[HISS] N occupying the oxygen site in amorphous 10:1:1 In-Ga-Zn oxide, O site, first coordination shell in the undefected structure: 3 In at 2.09, 2.15, 2.18 Å (remark: a learned potential made the glass; not checked against measurements, and a related check on crystals missed; one site in one model): trap depth E_c − E_t (+/−) = 0.81 eV, trap level E_t − E_v (+/−) = 2.17 eV